Simulation summary

HCN on CH/Ru(0001) at a precoverage of 9.8 CH/nm², slab cell with a surface area of 1.02 nm² by rev-vdW-DF2 -> shortest adsorbate-to-substrate C–Ru bond distance 2.08 angstrom, shortest adsorbate-to-substrate N–Ru bond distance 2.00 angstrom, d(C–H) in the adsorbate 1.10 angstrom, d(C–N) in the adsorbate 1.32 angstrom